| formula | space group | theory | result |
|---|---|---|---|
| orthorhombic trilithium vanadate | Pmn2₁ | r2SCAN | density ρ 2.69 g/cc; formation energy with respect to competing phases -154 meV/atom; cohesion energy 5.15 eV atom⁻¹ |
| Bi2O3 | P212121 | a learned potential, harmonic, on a structure that the potential relaxed and DFT didn't | lowest zone-center optical phonon frequency (MLIP, imaginary shown as negative) 26 cm⁻¹; highest Γ-point phonon frequency without LO-TO splitting (machine-learning potential) 599 cm⁻¹; lowest cell-doubling zone-boundary phonon frequency (MLIP, imaginary modes shown as negative) 16 cm⁻¹; most negative phonon frequency (MLIP, 0 if no imaginary modes) 0 cm⁻¹; maximum phonon frequency (machine-learning potential) 626 cm⁻¹; average phonon frequency from a machine-learning interatomic potential 235 cm⁻¹ |
| orthorhombic Ta₂NbC₃ | Immm | r2SCAN | bulk modulus K 331 GPa |
| hexagonal Y₇NiB₁₃ | P6̄ | r2SCAN | magnetic moment per atom 0.00 μ_B/atom |
| triclinic MnScTiO₅ | P1̄ | r2SCAN+U | volume 11.2 Å³/atom |
| orthorhombic TaCo₂As₃ | Pmn2₁ | r2SCAN+rVV10 | formation energy from the elements -0.35 eV atom⁻¹ |
| orthorhombic SrGe₂O₅ | P2₁2₁2₁ | r2SCAN+U | formation energy from the elements -2.35 eV atom⁻¹ |
| rhombohedral LiRhS₂ | R3̄m | r2SCANh | magnetic moment per atom 0.00 μ_B/atom |
| tetragonal BeAl₂Ge₂As₄ | P4̄2₁m | r2SCAN+rVV10 | density ρ 4.38 g/cc; formation energy with respect to competing phases 27 meV/atom; cohesion energy 3.88 eV atom⁻¹ |
| cubic Ba₂ThGeO₆ | Fm3̄m | r2SCAN | density ρ 7.53 g/cc; formation energy with respect to competing phases 126 meV/atom; cohesion energy 6.13 eV atom⁻¹ |
| hexagonal In₂GeS₅ | P6₃/mmc | r2SCAN+rVV10 | density ρ 4.07 g/cc; formation energy with respect to competing phases 151 meV/atom; cohesion energy 3.57 eV atom⁻¹ |
| α-diiron trioxide | - | HSE06 | mean AM spin splitting at the HSE06 level 0.089 eV |
| triclinic Cu₂Hg₂O₅ | P1̄ | r2SCAN+rVV10 | formation energy from the elements -0.53 eV atom⁻¹ |
| monoclinic AgZn₂InSe₄ | Pc | a photovoltaic cell's simulation (drift-diffusion, with HSE06's gap and AMSET on r2SCAN's bands) | photovoltaic efficiency η in sunlight 18.3 %; fill factor under solar illumination 78 %; short-circuit current per unit incident power under solar illumination 279 mA/W; PV cell open circuit voltage under solar irradiation 0.84 V |
| orthorhombic In₂WN₄ | Pmma | r2SCAN | magnetic moment per atom 0.00 μ_B/atom |
| hexagonal Si₂Se₃ | P6₃/mmc | r2SCAN+rVV10 | magnetic moment per atom 0.00 μ_B/atom |